Calculations on Cu₃Al (space group Pmmn, No. 59) with rev-vdW-DF2 yield a ΔfH at T = 298 K within the harmonic approximation of -0.189 eV per atom.
Calculations on ZrF₄ (space group P2₁/c, No. 14) with RPBE//rev-vdW-DF2 (remark: not checked against measurements) yield a heat of formation at 298 K from solid zirconium and F₂ gas at 1 bar, with harmonic phonons of -3.531 eV per atom.
Calculations on C40 TaSi2 (space group P6422) with rev-vdW-DF2 yield a ΔfH at T = 298 K within the harmonic approximation of -0.442 eV per atom.
Calculations on TiBr4 (space group Pa-3) with r2SCAN+rVV10//rev-vdW-DF2 (remark: not checked against measurements) yield a heat of formation at 298 K from solid titanium and Br₂ gas at 1 bar, with harmonic phonons of -1.567 eV per atom.
Calculations on B₆P (space group R3̄m, No. 166) with rev-vdW-DF2 (remark: not checked against measurements) yield a formation enthalpy at 298 K including harmonic vibrational contributions, with α-boron and black phosphorus as reference states of -0.293 eV per atom.
Calculations on rock-salt TaC (space group Fm-3m) with rev-vdW-DF2 (remark: not checked against measurements) yield a ΔfH at T = 298 K within the harmonic approximation of -0.692 eV per atom.
With r2SCAN+rVV10//rev-vdW-DF2, we obtain for MoBr₄ (space group C2/m, No. 12) (remark: not checked against measurements; open d shells are described poorly without a U) a heat of formation at 298 K from solid molybdenum and Br₂ gas at 1 bar, with harmonic phonons of -0.868 eV per atom.
Calculations on trigonal V₆C₅ with rev-vdW-DF2 (remark: not checked against measurements) yield a ΔfH at T = 298 K within the harmonic approximation of -0.646 eV per atom.
With rev-vdW-DF2, we obtain for AlB2-type ZrB₂ (remark: not checked against measurements) a ΔfH at T = 298 K within the harmonic approximation of -1.052 eV per atom.
With rev-vdW-DF2, we obtain for C14 HfAl₂ (space group P6₃/mmc, No. 194) a ΔfH at T = 298 K within the harmonic approximation of -0.435 eV per atom.
With r2SCAN+rVV10//rev-vdW-DF2, we obtain for WAl₄ (space group Cm, No. 8) a ΔfH at T = 298 K within the harmonic approximation of -0.140 eV per atom.
With RPBE//rev-vdW-DF2, we obtain for fluorite-type VH₂ (remark: not checked against measurements) a heat of formation at 298 K from solid vanadium and H₂ gas at 1 bar, with harmonic phonons of -0.073 eV per atom.